{"formula": "NiAs₂O₄", "sg": "P4₂/mbc", "xc": "r²SCAN+DMFT at 600 K with no U on the anions", "photon energy at which an insulator's absorption reaches 5 per μm by DMFT [eV]": 3.7, "solar absorptance of an insulator's 200 nm film by DMFT [%]": 2, "absorption coefficient at 633 nm by DMFT [per μm]": 0.0, "reflectance at 633 nm by DMFT [%]": 13, "gap of the paramagnet in DMFT's optics [eV]": 2.9}
{"formula": "AlGa₃P₄", "sg": "P4̄3m", "xc": "r2SCAN", "bulk modulus [GPa]": 88}
{"formula": "ThHf2N4", "sg": "Pnma", "xc": "HSE06", "computed band gap [eV]": 1.08}
{"formula": "Ag3TaTe4", "sg": "P-43m", "xc": "r²SCAN+rVV10", "net magnetic moment [μB/atom]": 0.00}
{"formula": "TiWCu", "sg": "P4/nmm", "xc": "r2SCAN", "bulk modulus [GPa]": 194}
{"formula": "ZnNiSb", "sg": "F4̄3m", "xc": "r²SCAN, for the best-conducting or the mean polarisation", "remark": "above a zero of ε1 at 1.66 eV that is too damped to count", "energy of the lowest plasmon for the best-conducting or the mean polarisation [eV]": 15.82}
{"formula": "CsSH", "sg": "I4/m", "xc": "G0W0 with spin-orbit coupling", "computed band gap [eV]": 6.03}
{"formula": "SnHgTl₂S₄", "sg": "I4̄2m", "xc": "HSE06 with spin-orbit coupling where it matters, at 300 K", "density-of-states mass of the electrons in HSE06 [mₑ]": 0.55}
{"formula": "GeSbTe₃", "sg": "R3̄", "xc": "HSE06", "computed band gap [eV]": 0.54}
{"formula": "(100) Sn₃Ba₂O₈ surface", "sg": "C2/m", "xc": "r2SCAN", "surface energy [J/m2]": 0.64}
{"formula": "(211) In₂GeTe surface", "sg": "I4̄2d", "xc": "r2SCAN", "surface energy [J/m2]": 0.50}
{"formula": "(110) Cs₂Te₃ surface", "sg": "Cmc2₁", "xc": "r2SCAN", "surface energy [J/m2]": 0.15}